Simulation summary

Ba2Rh3IrSn4 (P-4m2), neutral Rh monovacancy (VRh) (4-fold site), 30-atom cell by HSE06 hybrid DFT -> density of states N(E) averaged over approximately E_F ± 0.4 eV 0.455 states/eV per atom
NbMoW4CN5 (Pm) by DFT (PBEsol) -> density of states N(E) averaged over approximately E_F ± 0.4 eV 0.425 states/eV per atom, energy relative to the composition-weighted average of NbW5CN5 and NbMo5CN5 in their Pm forms -11.48 meV per atom
YScSe2 (R-3m) by DFT-LDA -> density of states N(E) averaged over approximately E_F ± 0.4 eV 0.565 states/eV per atom
Cr3Si-type Nb3Rh, Mo substituting for Nb (MoNb), 1 in 24 by DFT (PBEsol) -> density of states N(E) averaged over approximately E_F ± 0.4 eV 0.937 states/eV per atom
MgLa2CBi (P4/mmm) by HSE06 hybrid DFT (remark: doubtful) -> density of states N(E) averaged over approximately E_F ± 0.4 eV 0.383 states/eV per atom
Ni5Al (P-62m), Hg substituting for Al (HgAl), 1 in 6 by r2SCAN meta-GGA -> density of states N(E) averaged over approximately E_F ± 0.4 eV 1.066 states/eV per atom, electron spin polarization in an energy window around E_F -59.58 %, highest spin moment of any atom 0.610 Bohr magnetons
Ca2Ni4AlSi3 (P-4m2), neutral H interstitial (H_i), 30-atom cell by MVS -> density of states N(E) averaged over approximately E_F ± 0.4 eV 0.575 states/eV per atom
Y2CrAgC (P4/mmm), Lu substituting for Y (LuY), 1 in 12 by DFT (PBEsol) -> density of states N(E) averaged over approximately E_F ± 0.4 eV 0.581 states/eV per atom, electron spin polarization in an energy window around E_F -16.06 %, total spin magnetic moment of the cell 13.74 Bohr magnetons, highest spin moment of any atom 1.946 Bohr magnetons
Ti17AlS18 (R3m) by r2SCAN+D3(BJ) -> density of states N(E) averaged over approximately E_F ± 0.4 eV 0.313 states/eV per atom
RuRhCo (I4mm) by r2SCAN meta-GGA -> density of states N(E) averaged over approximately E_F ± 0.4 eV 1.145 states/eV per atom, electron spin polarization in an energy window around E_F -8.44 %, highest spin moment of any atom 1.947 Bohr magnetons
Ti2Co (Fd-3m), Bi substituting for Ti (BiTi) (6-fold site), 1 in 16 by DFT-LDA -> density of states N(E) averaged over approximately E_F ± 0.4 eV 1.172 states/eV per atom
Ni3InSnSe2 (R-3m), neutral Sn monovacancy (VSn), 28-atom cell by r2SCAN meta-GGA -> density of states N(E) averaged over approximately E_F ± 0.4 eV 0.513 states/eV per atom
ordered TaW0.25Mo0.75 (Pmmm) by DFT (PBEsol) -> density of states N(E) averaged over approximately E_F ± 0.4 eV 0.759 states/eV per atom
Y2GaSnGe (P21/m), Li substituting for Ga, 1 in 6 by DFT (PBEsol) -> density of states N(E) averaged over approximately E_F ± 0.4 eV 0.563 states/eV per atom
Hf4C2SbAs (P-6m2), Ti substituting for Hf (TiHf) (site 1 of 2), 1 in 16 by HSE06 hybrid DFT -> density of states N(E) averaged over approximately E_F ± 0.4 eV 0.362 states/eV per atom
Ta2WN3 (P3) by r2SCAN meta-GGA -> density of states N(E) averaged over approximately E_F ± 0.4 eV 0.364 states/eV per atom
MgNiIn5 (P4/mmm), neutral Ni monovacancy (VNi), 28-atom cell by DFT (PBEsol) -> density of states N(E) averaged over approximately E_F ± 0.4 eV 0.431 states/eV per atom
Pd6Ge2S (P31m), neutral Ge monovacancy (VGe), 27-atom cell by DFT (PBEsol) -> density of states N(E) averaged over approximately E_F ± 0.4 eV 0.339 states/eV per atom
Ti3MoSi4 (Cmc21), Ge substituting for Si (site 3 of 3), 6.25% Ge by HSE06 hybrid DFT -> density of states N(E) averaged over approximately E_F ± 0.4 eV 0.442 states/eV per atom
Ba3Ta4O12 (Im-3m), S substituting for O (SO), 4.17% S by HSE06 hybrid DFT -> density of states N(E) averaged over approximately E_F ± 0.4 eV 0.157 states/eV per atom
Mg2RhAl4Ge2 (C2/m) by HSE06 hybrid DFT -> density of states N(E) averaged over approximately E_F ± 0.4 eV 0.170 states/eV per atom
V7Rh (Im-3m), Cu substituting for Rh (Cu_Rh), 1 in 4 by HSE12 -> density of states N(E) averaged over approximately E_F ± 0.4 eV 0.860 states/eV per atom
Ta2Mo (P-3m1), W substituting for Ta (next to 6 Mo and 2 Ta), 1 in 24 by DFT (PBEsol) -> density of states N(E) averaged over approximately E_F ± 0.4 eV 0.921 states/eV per atom
TlSe-type InGaSe2 (I4/mcm), neutral Ga vacancy, 32-atom cell by r2SCAN meta-GGA -> density of states N(E) averaged over approximately E_F ± 0.4 eV 0.386 states/eV per atom
Au5In6Sb4 (P1), neutral Au vacancy (site 5 of 5), 30-atom cell by HSE12s -> density of states N(E) averaged over approximately E_F ± 0.4 eV 0.346 states/eV per atom
Sr2CaZn3Sn4 (P-4m2), neutral Zn-on-Sn antisite (ZnSn) (site 2 of 3), 30-atom cell by r2SCAN meta-GGA -> density of states N(E) averaged over approximately E_F ± 0.4 eV 0.291 states/eV per atom
Ta3Cu2 (Fmmm) by DFT (PBEsol) (remark: doubtful: it relaxed to a cell whose proportions differ from the given one's by over 8%) -> density of states N(E) averaged over approximately E_F ± 0.4 eV 0.563 states/eV per atom
Nb2Sn2S7Se (P3m1) by r2SCAN+D3(BJ) -> density of states N(E) averaged over approximately E_F ± 0.4 eV 0.327 states/eV per atom
ordered LaAl0.25In0.75O (I4mm) by r2SCAN meta-GGA -> density of states N(E) averaged over approximately E_F ± 0.4 eV 0.411 states/eV per atom, energy relative to the composition-weighted average of LaInO and LaAlO in their P4/nmm forms 2.307 meV per atom
rutile-type RuO2, H substituting for O (HO), 1 in 16 by r2SCAN meta-GGA -> density of states N(E) averaged over approximately E_F ± 0.4 eV 0.592 states/eV per atom
Fe5Pt4Pd (C2/m), neutral Pd-on-Pt antisite (PdPt) (next to 8 Fe and 4 Pt), 30-atom cell by OFR2 -> density of states N(E) averaged over approximately E_F ± 0.4 eV 0.670 states/eV per atom, electron spin polarization in an energy window around E_F -40.62 %, total spin magnetic moment of the cell 49.4 Bohr magnetons, highest spin moment of any atom 2.987 Bohr magnetons
Pt2Al (Pnma) by r2SCAN-L -> density of states N(E) averaged over approximately E_F ± 0.4 eV 0.356 states/eV per atom